Calculated properties

We ran PBE0-D3(BJ)//ωB97X-D3(BJ) on the gas-phase ligand exchange MoH2Cp2 + TiCl₄ = MoHClCp2 + TiHCl₃ (remark: not checked against measurements; the saddle lies below the separated products) and found that its activation enthalpy at 298 K (from separated reactants, singlet path) is 73.9 kJ/mol.

We ran ωB97M-V//ωB97X-D3(BJ) on the gas-phase abstraction Rh(EtCp)(cod) + CH3 → Rh(cyclo[C(CHCH3)CHCHCHCH])(cod) + CH4 (cod: 1,5-cyclooctadiene) (remark: this method missed its lab check on activation energies) and found that its activation enthalpy at 298 K (from separated reactants, doublet path) is 38.8 kJ/mol.

We ran PBE0-D3(BJ)//ωB97X-D3(BJ) on the gas-phase addition MoO2(acac)2 + SiH2Cl2 → MoO(SiH2ClO)(acac)2Cl (acac: acetylacetonate) (remark: not checked against measurements; part of the path wasn't followed, so the barrier may be higher) and found that its activation enthalpy at 298 K (from separated reactants, singlet path) is 46.2 kJ/mol.

We ran ωB97M-V//ωB97X-D3(BJ) on MoBr₄ + (CH₃)₃CNH₂ → Mo((CH₃)₃CNH)Br₃ + HBr (protonolysis, gas phase) (remark: this method missed its lab check on activation energies) and found that its activation enthalpy at 298 K (from separated reactants, triplet path) is 37.3 kJ/mol.

When the gas-phase reaction Ru(cyclo[CHCHCHCHN])(EtCp) + C6H5OH → Ru(OC6H5)(cyclo[CHCHCHCHN]) + EtCpH (second reactant: a molecular model of a phenolic hydroxyl; surface modeled: an oxidised carbon mask, or a resist; EtCpH: 1-ethylcyclopentadiene) is calculated with r2SCAN-D4//ωB97X-D3(BJ) (remark: not checked against measurements; the saddle lies below the separated products; part of the path wasn't followed, so the barrier may be higher), the activation enthalpy at 298 K (from separated reactants, singlet path) is 151.3 kJ/mol.

When the gas-phase conversion of SiH(CH₃)₃ to SiH(CH₃)₂(OCH₂CH₃) via protonolysis by CH₃CH₂OH with release of CH₄ is calculated with ωB97M-V//ωB97X-D3(BJ) (remark: this method missed its lab check on activation energies), the activation enthalpy at 298 K (from separated reactants, singlet path) is 170.3 kJ/mol.

We ran r2SCAN-D4//ωB97X-D3(BJ) on the gas-phase protolysis MoF5 + N2H4 → Mo(NH2NH)F4 + HF (remark: the same calculation in ωB97M-V missed its lab check on activation energies; the saddle lies below the separated products) and found that its activation enthalpy at 298 K (from separated reactants, doublet path) is -59.3 kJ/mol.

We ran PW6B95-D3(BJ)//ωB97X-D3(BJ) on the gas-phase conversion of Ta(CH₃)₃Cl₂ to Ta(HCOO)(CH₃)₂Cl₂ via protonolysis by HCOOH with release of CH₄ (remark: the same calculation in ωB97M-V missed its lab check on activation energies) and found that its activation enthalpy at 298 K (from separated reactants, singlet path) is 7.3 kJ/mol.

We ran PBE0-D3(BJ)//ωB97X-D3(BJ) on the gas-phase conversion of Pt(CH₃)(NH₂)(CO)₂ to Pt(NH₂)₂(CO)₂ via protonolysis by NH₃ with release of CH₄ (remark: the same calculation in ωB97M-V missed its lab check on activation energies) and found that its activation enthalpy at 298 K (from separated reactants, singlet path) is 195.3 kJ/mol.

We ran CCSD(T)//ωB97X-D3(BJ) on the gas-phase conversion of BBr(OH)₂ to B(OH)₃ via protonolysis by H₂O with release of HBr (remark: the same calculation in ωB97M-V missed its lab check on activation energies; its basis overbinds saddles with such heavy atoms, so the barrier is probably too low) and found that its activation enthalpy at 298 K (from separated reactants, singlet path) is 37.3 kJ/mol.

We ran PW6B95-D3(BJ)//ωB97X-D3(BJ) on the gas-phase ligand-exchange reaction Al(CH₃)₂Cl + SiH(CH₃)₃ → AlH(CH₃)Cl + Si(CH₃)₄ (remark: not checked against measurements) and found that its activation enthalpy at 298 K (from separated reactants, singlet path) is 85.6 kJ/mol.

When the gas-phase protolysis AlH(CH3CH(CH3)O)(CH3) + H2 → AlH2(CH3CH(CH3)O) + CH4 is calculated with PW6B95-D3(BJ)//ωB97X-D3(BJ) (remark: the same calculation in ωB97M-V missed its lab check on activation energies), the activation enthalpy at 298 K (from separated reactants, singlet path) is 128.9 kJ/mol.